{"formula": "first transition state in the aqueous oxidation of the Ga-Sb bond of Ga(OH)2(H2O)-SbH2 (a cluster model of GaSb) by H2O2", "case": "3 further explicit waters, etchant at 1 mol/L, multistep oxidation; at this point: Ga-O forms and H transfer", "xc": "B3LYP-D4/C-PCM", "Ga(central)–Sb(leaving) bond length [Å]": 2.615, "imaginary-mode frequency ν_i (magnitude) [cm⁻¹]": 228, "forming Ga–O bond distance [Å]": 2.392, "angle between the incoming and leaving groups at the reaction center [degrees]": 96}
{"formula": "the first transition state in the aqueous cleavage of the Ga-Sb bond of Ga(OH)2(H2O)-SbH2 (a cluster model of GaSb) by HCl", "case": "3 further explicit waters, etchant at 1 mol/L, its parts already together, a path on which the metal first binds the new group; at this point: Ga-Cl forms", "xc": "B3LYP-D4/C-PCM", "Ga(central)–Sb(leaving) bond length [Å]": 2.611, "imaginary-mode frequency ν_i (magnitude) [cm⁻¹]": 46, "forming Ga–Cl bond distance [Å]": 3.104, "angle between the incoming and leaving groups at the reaction center [degrees]": 89}